Computed values

crystal; symmetry; system; functional; result
MgGaCH; P4/mmm, tetragonal; -; rSCAN; calculated band-gap energy 0.0 eV
Ge4SSe2Te; Pm; +1.5% uniaxial strain along [100]; rev-vdW-DF2; calculated direct gap E_g,dir 0.717 eV